gas-phase reaction ZnEt2(thf) → ZnEt2 + THF, thf: tetrahydrofuran / ωB97M(2)//PBE0-D3(BJ) (remark: not checked against measurements) / BDE at 298 K 32.9 kJ/mol